* HBr adsorbed on bare Cu(100), coverage 0.99 per nm², reacted: split into Br (on Cu) and H (on Cu), 1 Br-H bond opened: rev-vdW-DF2 (remark: the same calculation in r2SCAN+rVV10 missed its lab check; other products may be lower) reactive adsorption energy from the gas (negative if exothermic) -1.76 eV
* gas-phase dissociative electron attachment e⁻ + GeMe3Br → GeMe3⁻ + Br: CCSD(T)//ωB97X-D3(BJ) (remark: not checked against measurements) thermochemical threshold energy at 0 K 2.62 eV
* InGaZnO4 (R3m) with Sn on 25% of the Ga sites (3.1×10²¹ cm⁻³), crystal with Ga and Zn in separate layers, periodic array of neutral dopants, at the undoped r2SCAN lattice, no spin-orbit coupling: TASK on r2SCAN geometries (remark: not checked against measurements) shift of the valence band edge on doping (aligned at the host's cores) -0.077 eV, spectral weight kept by the valence band edge 97 %, share of the valence band edge on Sn 0.2 %, shift of the conduction band edge on doping (aligned at the host's cores) -0.538 eV, spectral weight kept by the conduction band edge 95 %, share of the conduction band edge on Sn 12 %
* native-oxide model for ruthenium consisting of a disordered RuO2 layer on Ru(0001) with 3.8 OH per square nanometre, reaction O-H* + HfCl4 → O-HfCl3* + HCl at a full inhibitor layer of (dimethylamino)trimethylsilane (bound by SiMe3(NMe2) + H* → SiC3H9* + C2H7N; 2.5 per nm²), lateral cell area: 1.57 nm²: optB88-vdW//r2SCAN+rVV10 (remark: not checked against measurements; its electronic state is in doubt; one patch of a glass that a learned potential made; other bonds change too; the inhibitors move aside, over an unknown barrier) reaction energy (from the separated reactants to the separated products) -0.87 eV
* O interstitial in amorphous In-Ga-Zn-O (In:Ga:Zn = 4:1:1), at a site where it rests at charge 0 as a peroxide ion, with O bonded to Ga at 1.89 Å, In at 2.26 Å, and O bonded to Zn at 1.98 Å, In at 2.21 Å, Ga at 2.21 Å: HSE06 (relaxed in HSE06) (remark: a learned potential made the glass; not checked against measurements, and a related check on crystals missed; one site in one model; includes a lasting rearrangement of the glass) transition level below conduction band (0/-1) 1.18 eV, transition level below conduction band (-1/-2) 0.99 eV, transition level above valence band (0/-2) 1.35 eV, transition level above valence band (0/-1) 1.25 eV, transition level above valence band (-1/-2) 1.44 eV
* 4H-silicon carbide, complex formed by Ti at the Si position and interstitial H (Ti(Si)–H(i)), polytype 4H, total charge Q = +1, local symmetry Cs: HSE06 at r2SCAN's lattice bond length H-C (at the defect) 1.084 Å
* polar orthorhombic (Pca21) ZrO2 with Mg on 3.12% of the cation sites and compensating vacancies on 1.56% of the O sites, biaxially strained (+1%) (001) film, single Zr31MgO63 SQS, coherent polarization reversal, O-crossing path through Pbcm (cation planes traversed): r2SCAN+rVV10 (remark: not checked against measurements) switching barrier 130.1 meV per formula unit, energy of the reversed state relative to the start, with the dopants left in place 0.0 meV per formula unit, spontaneous polarization (half the charge switched along c) 66.9 μC/cm²
* osmium dioxide [P42/mnm], cell and coordinates from the r²SCAN meta-GGA: LAK + Boltzmann transport with a constant relaxation time (remark: the same calculation in r2SCAN missed its lab check on Hall coefficients for a constant mean free path; a component's sign depends on the scattering that is assumed) ordinary weak-field Hall coefficient at 295 K (negative if electron-like) (field along a) 3.19 ×10⁻¹⁰ m³/C, ordinary weak-field Hall coefficient at 295 K (negative if electron-like) (field along c) -1.92 ×10⁻¹⁰ m³/C, ordinary weak-field Hall coefficient at 295 K (negative if electron-like) (averaged over directions) 1.49 ×10⁻¹⁰ m³/C